With r²SCAN-D4//ωB97X-D3(BJ), we obtain for the formation of HfCl3 and CH3Cl from HfCl4 and CH3 via gas-phase abstraction (remark: the same calculation in ωB97M-V missed its lab check on activation energies; the saddle lies below the separated products; strong spin-orbit coupling is left out) an activation enthalpy at 298 K (from separated reactants, doublet path) of 109.5 kJ/mol.
With CCSD(T)//PBE0-D3(BJ), we obtain for the gas-phase reaction Pt(CH3)2(CO)2 → Pt(CO)2 + C2H6 (remark: the same calculation in ωB97M-V missed its lab check on main-group barriers) an activation enthalpy at 298 K (one step) of 194.1 kJ/mol.
With ωB97M-V//PBE0-D3(BJ), we obtain for the gas-phase reaction Sn(OEt)4 + H2S → Sn(OEt)3(SH) + EtOH (remark: not checked against measurements; the barrier from the reactants' complex may be much higher) an activation enthalpy at 298 K (one step, from separated reactants) of 3.9 kJ/mol, a Gibbs energy of activation at 298 K and 1 bar (one step, from separated reactants) of 54 kJ/mol, a Gibbs energy of activation at 500 K and 1 bar (one step, from separated reactants) of 87 kJ/mol and a Gibbs energy of activation at 700 K and 1 bar (one step, from separated reactants) of 119 kJ/mol.
Calculations on the gas-phase silylation RuCl2(CO)3 + Si2H6 → Ru(SiH3)Cl(CO)3 + SiH3Cl with PBE0-D3(BJ)//ωB97X-D3(BJ) (remark: not checked against measurements) yield an activation enthalpy at 298 K (from separated reactants, singlet path) of -21.3 kJ/mol.
With PBE0-D3(BJ)//ωB97X-D3(BJ), we obtain for the gas-phase reaction Hf(CH3O)3Cp + cyclo[CH2SiH2CH2SiH2] → Hf(CH2SiH2CH2SiH2(cyclo[CHCHCHCHCH]))(CH3O)3 (second reactant: a molecular model of a carbosilane ring of two Si; surface modeled: a low-k organosilicate) (remark: not checked against measurements; another of the model's groups binds in the highest saddle, which may lie too low) an activation enthalpy at 298 K (from separated reactants, singlet path) of 163.4 kJ/mol.
Calculations on the gas-phase oxidative addition PtCl2(CO)2 + H2O → PtH(OH)Cl2(CO)2 with r²SCAN-D4//ωB97X-D3(BJ) (remark: the same calculation in ωB97M-V missed its lab check on activation energies) yield an activation enthalpy at 298 K (from separated reactants, singlet path) of 240.7 kJ/mol.
Calculations on the formation of SiH2N(CH3)2 and CH4 from SiH3N(CH3)2 and CH3 via gas-phase abstraction with r²SCAN-D4//ωB97X-D3(BJ) (remark: the same calculation in ωB97M-V missed its lab check on activation energies) yield an activation enthalpy at 298 K (from separated reactants, doublet path) of 17.4 kJ/mol.
Calculations on the gas-phase addition WOCl4 + H2O → W(OH)2Cl4 with PW6B95-D3(BJ)//ωB97X-D3(BJ) (remark: not checked against measurements) yield an activation enthalpy at 298 K (from separated reactants, singlet path) of 85.1 kJ/mol.
With CCSD(T)//PBE0-D3(BJ), we obtain for the gas-phase reaction MoOBr3 + NH3 → MoOBr2(NH2) + HBr (remark: not checked against measurements; the barrier from the reactants' complex may be much higher) an activation enthalpy at 298 K (one step, from separated reactants) of 47.9 kJ/mol.
Calculations on the gas-phase reaction CH3NHCH2CH2N(CH3)CH3 → CH3N(CH3)CH2CH2NCH2 + H2 with RPBE//PBE0-D3(BJ) (remark: the same calculation in ωB97M-V missed its lab check on main-group barriers) yield an activation enthalpy at 298 K (one step) of 262.6 kJ/mol.
Calculations on the gas-phase reaction SnH3(NH2) → SnH2 + NH3 with CCSD(T)//PBE0-D3(BJ) (remark: not checked against measurements) yield an activation enthalpy at 298 K (one step) of 204.4 kJ/mol.
Calculations on the gas-phase reaction La(NEt2)3 + NH3 → La(NH2)(NEt2)2 + HNEt2 with ωB97M-V//PBE0-D3(BJ) (remark: not checked against measurements; the saddle lies below the separated products; the reactants first form a complex; the barrier from the reactants' complex may be much higher) yield an activation enthalpy at 298 K (one step, from separated reactants) of -39.3 kJ/mol, a Gibbs energy of activation at 298 K and 1 bar (one step, from separated reactants) of 6 kJ/mol, a Gibbs energy of activation at 500 K and 1 bar (one step, from separated reactants) of 38 kJ/mol and a Gibbs energy of activation at 700 K and 1 bar (one step, from separated reactants) of 69 kJ/mol.
With rev-vdW-DF2//PBE0-D3(BJ), we obtain for the gas-phase reaction Al(iPr-amd)(CH3)2 → Al(CH3CH(CH2)NC(CH3)NCH(CH3)CH3)(CH3) + CH4 (iPr-amd: N,N'-diisopropylacetamidinate) (remark: the same calculation in ωB97M-V missed its lab check on main-group barriers) an activation enthalpy at 298 K (one step) of 255.5 kJ/mol.
With r²SCAN-D4//PBE0-D3(BJ), we obtain for the gas-phase reaction BMe2(NEtMe) → BMe2(NHMe) + C2H4 (remark: not checked against measurements) an activation enthalpy at 298 K (one step) of 328.7 kJ/mol.
Calculations on the gas-phase reaction Si(vinyl)Cl3 → SiHCl3 + C2H2 with CCSD(T)//PBE0-D3(BJ) (remark: not checked against measurements) yield an activation enthalpy at 298 K (one step) of 384.3 kJ/mol.
Calculations on the gas-phase protolysis Mo(CH2CHCH2)Cp(CO)2 + HCOOH → Mo(HCOO)Cp(CO)2 + CH3CHCH2 with r²SCAN-D4//ωB97X-D3(BJ) (remark: the same calculation in ωB97M-V missed its lab check on activation energies; a lower saddle may exist) yield an activation enthalpy at 298 K (from separated reactants, singlet path) of 109.1 kJ/mol.
Calculations on the gas-phase reaction SiH2Br2 + HF → SiHFBr2 + H2 with PBE0-D3(BJ) (remark: not checked against measurements; the barrier from the reactants' complex may be much higher) yield an activation enthalpy at 298 K (one step, from separated reactants) of 119.0 kJ/mol and an activation entropy at 298 K and 1 bar (one step, from separated reactants) of -130 J/(mol K).
With PBE0-D3(BJ), we obtain for the gas-phase reaction Rh(EtCp)(C2H4)2 + NH3 → Rh(NH2)(C2H4)2 + EtCpH (remark: not checked against measurements; the saddle lies below the separated products; the barrier from the reactants' complex may be much higher) an activation enthalpy at 298 K (one step, from separated reactants) of 156.3 kJ/mol and an activation entropy at 298 K and 1 bar (one step, from separated reactants) of -155 J/(mol K).
With ωB97M(2)//PBE0-D3(BJ), we obtain for the gas-phase reaction PH2(iPr) → PH3 + propene (remark: not checked against measurements) an activation enthalpy at 298 K (one step) of 294.0 kJ/mol.
Calculations on the gas-phase protolysis Ir(C2H4)2Cp + N2H4 → Ir(NH2NH)(C2H4)2 + CpH with ωB97M-V//ωB97X-D3(BJ) (remark: this method missed its lab check on activation energies) yield an activation enthalpy at 298 K (from separated reactants, singlet path) of 148.7 kJ/mol.
With r²SCAN-D4//PBE0-D3(BJ), we obtain for the gas-phase reaction Si(OiPr)4 + NH3 → Si(NH2)(OiPr)3 + iPrOH (remark: not checked against measurements; the barrier from the reactants' complex may be much higher) an activation enthalpy at 298 K (one step, from separated reactants) of 112.7 kJ/mol.
Calculations on MoO2Cl2 + HI → MoO2ClI + HCl (gas-phase protonolysis) with PW6B95-D3(BJ)//ωB97X-D3(BJ) (remark: the same calculation in ωB97M-V missed its lab check on activation energies) yield an activation enthalpy at 298 K (from separated reactants, singlet path) of 53.6 kJ/mol.
Calculations on the gas-phase oxygen transfer Ir(C2H4)Cp + N2O → IrO(C2H4)Cp + N2 with PW6B95-D3(BJ)//ωB97X-D3(BJ) (remark: the same calculation in ωB97M-V missed its lab check on activation energies; spin-contaminated) yield an activation enthalpy at 298 K (from separated reactants, singlet path) of 33.5 kJ/mol.
With PW6B95-D3(BJ)//ωB97X-D3(BJ), we obtain for the gas-phase reaction HfI4 + cyclo[NHSiH2NHSiH2] → Hf(cyclo[NSiH2NHSiH2])I3 + HI (second reactant: a molecular model of a silazane ring of two Si; surface modeled: silicon nitride) (remark: not checked against measurements; a structure keeps a stray imaginary mode) an activation enthalpy at 298 K (from separated reactants, singlet path) of 36.5 kJ/mol.
Calculations on the gas-phase reaction Ru(C2H5)Cp(CO)2 + Si(OH)(NH2)3 → Ru(OSi(NH2)3)(C2H5)(CO)2 + CpH (second reactant: a molecular model of a silanol on nitride; surface modeled: silicon nitride) with PBE0-D3(BJ)//ωB97X-D3(BJ) (remark: not checked against measurements; the saddle lies below the separated products; another of the model's groups binds in the highest saddle, which may lie too low; part of the path wasn't followed, so the barrier may be higher) yield an activation enthalpy at 298 K (from separated reactants, singlet path) of 64.2 kJ/mol.
Calculations on the gas-phase oxidative addition RhCl(CO) + H2 → RhH2Cl(CO) with PW6B95-D3(BJ)//ωB97X-D3(BJ) (remark: the same calculation in ωB97M-V missed its lab check on activation energies; spin-contaminated) yield an activation enthalpy at 298 K (from separated reactants, singlet path) of 17.6 kJ/mol.
Calculations on the gas-phase reaction MoCl5 + NH3 → MoCl4(NH2) + HCl with r²SCAN-D4//PBE0-D3(BJ) (remark: not checked against measurements; the barrier from the reactants' complex may be much higher) yield an activation enthalpy at 298 K (one step, from separated reactants) of 13.5 kJ/mol.
With CCSD(T)//ωB97X-D3(BJ), we obtain for Zn(CH3)2 + HCOOH → Zn(HCOO)(CH3) + CH4 (gas-phase protonolysis) (remark: the same calculation in ωB97M-V missed its lab check on activation energies; its basis overbinds saddles with such heavy atoms, so the barrier is probably too low) an activation enthalpy at 298 K (from separated reactants, singlet path) of 2.8 kJ/mol.
With PBE0-D3(BJ), we obtain for the gas-phase reaction AlEt3 + H2O → AlEt2(OH) + C2H6 (remark: not checked against measurements; the reactants first form a complex; the barrier from the reactants' complex may be much higher) an activation enthalpy at 298 K (one step, from separated reactants) of -24.5 kJ/mol and an activation entropy at 298 K and 1 bar (one step, from separated reactants) of -156 J/(mol K).
With ωB97M-V//PBE0-D3(BJ), we obtain for the gas-phase reaction CoCp2 + H2O → CoCp(OH) + CpH (remark: not checked against measurements; unsure, as CCSD(T) disagrees; a ground state's spin is unsure; the products need a change of spin; the barrier from the reactants' complex may be much higher) an activation enthalpy at 298 K (one step, from separated reactants) of 117.4 kJ/mol, a Gibbs energy of activation at 298 K and 1 bar (one step, from separated reactants) of 159 kJ/mol, a Gibbs energy of activation at 500 K and 1 bar (one step, from separated reactants) of 188 kJ/mol and a Gibbs energy of activation at 700 K and 1 bar (one step, from separated reactants) of 216 kJ/mol.
Calculations on the gas-phase protolysis MoO2Cl2 + (CH3)2NNH2 → MoO2(CH3N(CH3)NH)Cl + HCl with PW6B95-D3(BJ)//ωB97X-D3(BJ) (remark: the same calculation in ωB97M-V missed its lab check on activation energies) yield an activation enthalpy at 298 K (from separated reactants, singlet path) of 12.6 kJ/mol.
With r²SCAN-D4//PBE0-D3(BJ), we obtain for the gas-phase reaction AsH2(OMe) → AsH + MeOH (remark: not checked against measurements; the products need a change of spin) an activation enthalpy at 298 K (one step) of 200.5 kJ/mol.